Calculated properties

LAK on r2SCAN+rVV10 geometries gives Re-doped 2H-MoTe₂ (P63/mmc) with 3.12% of Mo sites substituted (4.1×10²⁰ cm⁻³) (bulk layered material, dopants in the neutral charge state, periodically repeated, pristine-host r2SCAN+rVV10 cell, C2v (mm2) point symmetry at the dopant site, without SOC) (remark: not checked against measurements; another form is close in energy, and other methods may prefer it) a shift of the valence band maximum on doping, referenced to the host atomic cores of -0.009 eV, a band-unfolding weight of the VBM state of 87 %, a Re contribution to the valence band maximum of 3.1 %, an exchange splitting of the valence band maximum (minority minus majority spin) of 0.047 eV, a ΔE_CBM (doped minus undoped, host cores aligned) of -0.012 eV and a CBM spectral weight of 90 %.
HSE06 on r2SCAN geometries gives heavily doped GaP (F-43m) with 3.12% substitution of Ga by Sn ([Sn] = 7.7×10²⁰ cm⁻³) (periodically repeated neutral dopants, lattice constants fixed at the undoped r2SCAN values, no SOC) (remark: not checked against measurements) a shift of the valence band maximum on doping, referenced to the host atomic cores of -0.032 eV, a band-unfolding weight of the VBM state of 100 %, a Sn contribution to the valence band maximum of 0.8 %, a ΔE_CBM (doped minus undoped, host cores aligned) of -0.085 eV, a CBM spectral weight of 97 % and a Sn share of the CB edge of 6.1 %.
TASK on r2SCAN geometries predicts that Zn-doped 3C-SiC (F-43m, 7.6×10²⁰ cm⁻³, 1.56% of C sites substituted) (periodically repeated neutral dopants, lattice constants fixed at the undoped r2SCAN values, no SOC) (remark: not checked against measurements) has a shift of the valence band maximum on doping, referenced to the host atomic cores of -0.103 eV, a band-unfolding weight of the VBM state of 86 %, a Zn contribution to the valence band maximum of 0.5 %, an exchange splitting of the valence band maximum (minority minus majority spin) of 0.021 eV, a ΔE_CBM (doped minus undoped, host cores aligned) of 0.039 eV and a CBM spectral weight of 97 %.
r2SCAN predicts that F-substituted α-Ga₂O₃ (R-3c, 1.04% F on the O site, 6.5×10²⁰ cm⁻³) (periodically repeated neutral dopants, lattice constants fixed at the undoped r2SCAN values, no SOC) (remark: not checked against measurements) has a shift of the valence band maximum on doping, referenced to the host atomic cores of -0.019 eV, a band-unfolding weight of the VBM state of 97 %, a F contribution to the valence band maximum of 0.0 %, a ΔE_CBM (doped minus undoped, host cores aligned) of -0.056 eV, a CBM spectral weight of 99 % and a F share of the CB edge of 0.3 %.
LAK on r2SCAN geometries gives BP (F-43m) with S on 3.12% of the P sites (1.3×10²¹ cm⁻³) (periodic array of neutral dopants, at the undoped r2SCAN lattice, no spin-orbit coupling) (remark: not checked against measurements) a shift of the valence band maximum on doping, referenced to the host atomic cores of -0.082 eV, a band-unfolding weight of the VBM state of 99 %, a S contribution to the valence band maximum of 1.1 %, a ΔE_CBM (doped minus undoped, host cores aligned) of -0.096 eV, a CBM spectral weight of 97 % and a S share of the CB edge of 4.7 %.
LAK on r2SCAN geometries gives ZnO (space group P6_3mc) doped with 5.9×10²⁰ cm⁻³ of Sc replacing 1.39% of the Zn atoms (periodically repeated neutral dopants, lattice constants fixed at the undoped r2SCAN values, no SOC) (remark: not checked against measurements) a shift of the valence band maximum on doping, referenced to the host atomic cores of -0.022 eV, a band-unfolding weight of the VBM state of 96 %, a Sc contribution to the valence band maximum of 0.1 %, a ΔE_CBM (doped minus undoped, host cores aligned) of 0.011 eV, a CBM spectral weight of 99 % and a Sc share of the CB edge of 0.6 %.
LAK on r2SCAN+rVV10 geometries gives 2H-MoS2 (P63/mmc) with Br on 2.08% of the S sites (7.7×10²⁰ cm⁻³) (bulk layered crystal, periodic array of neutral dopants, at the undoped r2SCAN+rVV10 lattice, site symmetry 3m, no spin-orbit coupling) (remark: not checked against measurements; another form is close in energy, and other methods may prefer it) a shift of the valence band maximum on doping, referenced to the host atomic cores of -0.021 eV, a band-unfolding weight of the VBM state of 99 %, a Br contribution to the valence band maximum of 0.2 %, an exchange splitting of the valence band maximum (minority minus majority spin) of 0.037 eV, a ΔE_CBM (doped minus undoped, host cores aligned) of -0.069 eV and a CBM spectral weight of 85 %.
r2SCAN predicts that Sn_Ge-doped rutile-type GeO₂ (P42/mnm) at 4.17% Ge-site occupancy (1.5×10^21 cm^-3) (periodically repeated neutral dopants, lattice constants fixed at the undoped r2SCAN values, no SOC) (remark: not checked against measurements) has a shift of the valence band maximum on doping, referenced to the host atomic cores of -0.014 eV, a band-unfolding weight of the VBM state of 99 %, a Sn contribution to the valence band maximum of 0.0 %, a ΔE_CBM (doped minus undoped, host cores aligned) of 0.084 eV, a CBM spectral weight of 99 % and a Sn share of the CB edge of 2.1 %.
TASK on r2SCAN+rVV10 geometries gives γ-InSe (R3m) with As on 6.25% of the Se sites (1.1×10²¹ cm⁻³) (bulk layered crystal, periodic array of neutral dopants, site beside 3 In (in its layer's lower half, along z), at the undoped r2SCAN+rVV10 lattice, site symmetry 3m, no spin-orbit coupling) (remark: not checked against measurements; another form is close in energy, and other methods may prefer it) a shift of the valence band maximum on doping, referenced to the host atomic cores of 0.262 eV, a band-unfolding weight of the VBM state of 91 %, an As contribution to the valence band maximum of 9.7 %, a ΔE_CBM (doped minus undoped, host cores aligned) of 0.078 eV, a CBM spectral weight of 93 % and an As share of the CB edge of 1.4 %.
r2SCAN on r2SCAN+rVV10 geometries predicts that HfS₂ (P-3m1) with 1.04% Br substitution for S (3.1×10²⁰ cm⁻³) (layered bulk, neutral dopants in a periodic supercell, undoped r2SCAN+rVV10 lattice parameters, without SOC) (remark: not checked against measurements) has a shift of the valence band maximum on doping, referenced to the host atomic cores of -0.025 eV, a band-unfolding weight of the VBM state of 98 %, a Br contribution to the valence band maximum of 0.4 %, a ΔE_CBM (doped minus undoped, host cores aligned) of -0.027 eV, a CBM spectral weight of 83 % and a Br share of the CB edge of 0.1 %.
HSE06 on r2SCAN geometries predicts that anatase TiO2 (I41/amd) with Sn on 6.25% of the Ti sites (1.8×10²¹ cm⁻³) (periodic array of neutral dopants, at the undoped r2SCAN lattice, no spin-orbit coupling) (remark: not checked against measurements) has a shift of the valence band maximum on doping, referenced to the host atomic cores of -0.030 eV, a band-unfolding weight of the VBM state of 99 %, a Sn contribution to the valence band maximum of 0.1 %, a ΔE_CBM (doped minus undoped, host cores aligned) of 0.065 eV, a CBM spectral weight of 85 % and a Sn share of the CB edge of 0.1 %.
LAK on r2SCAN geometries predicts that Pb-doped 4H-SiC (P6₃mc, 1.56% of C sites substituted, 7.6×10²⁰ cm⁻³) (neutral dopant in a periodic supercell, hexagonal site with 4 Si neighbors, undoped r2SCAN lattice parameters, 3m site symmetry, without SOC) (remark: not checked against measurements; another form is close in energy, and other methods may prefer it) has a shift of the valence band maximum on doping, referenced to the host atomic cores of -0.133 eV, a band-unfolding weight of the VBM state of 83 %, a Pb contribution to the valence band maximum of 1.1 %, a ΔE_CBM (doped minus undoped, host cores aligned) of -0.047 eV, a CBM spectral weight of 88 % and a Pb share of the CB edge of 2.2 %.
LAK on r2SCAN geometries predicts that heavily Zn-doped InAlP₂ (P-4m2) with 6.25% substitution on the In sublattice (6.8×10²⁰ cm⁻³) (ordered alloy, neutral dopants in a periodic supercell, undoped r2SCAN lattice parameters, without SOC) (remark: not checked against measurements) has a shift of the valence band maximum on doping, referenced to the host atomic cores of 0.079 eV, a band-unfolding weight of the VBM state of 97 %, a Zn contribution to the valence band maximum of 2.6 %, a ΔE_CBM (doped minus undoped, host cores aligned) of 0.066 eV, a CBM spectral weight of 100 % and a Zn share of the CB edge of 1.1 %.
HSE06 on r2SCAN geometries gives chlorine-doped anatase TiO₂ (I41/amd), 3.12% O-site substitution, 1.8×10²¹ cm⁻³ (periodic array of neutral dopants, undoped r2SCAN lattice, site symmetry m, no SOC) (remark: not checked against measurements) a shift of the valence band maximum on doping, referenced to the host atomic cores of -0.107 eV, a band-unfolding weight of the VBM state of 79 %, a Cl contribution to the valence band maximum of 2.6 %, a ΔE_CBM (doped minus undoped, host cores aligned) of -0.044 eV, a CBM spectral weight of 89 % and a Cl share of the CB edge of 0.1 %.
TASK on r2SCAN geometries gives selenium-doped β-Ga₂O₃ (C2/m) at a doping level of 6.3×10²⁰ cm⁻³ (1.11% of the oxygen sites) (periodic neutral doping, site next to 3 Ga atoms (1 tetrahedral), host r2SCAN lattice, without spin-orbit coupling) (remark: not checked against measurements) a shift of the valence band maximum on doping, referenced to the host atomic cores of -0.050 eV, a band-unfolding weight of the VBM state of 84 %, a Se contribution to the valence band maximum of 0.7 %, a ΔE_CBM (doped minus undoped, host cores aligned) of 0.053 eV, a CBM spectral weight of 98 % and a Se share of the CB edge of 0.7 %.
r2SCAN gives GaSb (F-43m) with Se on 6.25% of the Sb sites (1.1×10²¹ cm⁻³) (periodic array of neutral dopants, at the undoped r2SCAN+rVV10 lattice, no spin-orbit coupling) (remark: not checked against measurements) a shift of the valence band maximum on doping, referenced to the host atomic cores of -0.150 eV, a band-unfolding weight of the VBM state of 94 %, a Se contribution to the valence band maximum of 2.4 %, a ΔE_CBM (doped minus undoped, host cores aligned) of -0.381 eV, a CBM spectral weight of 85 % and a Se share of the CB edge of 4.0 %.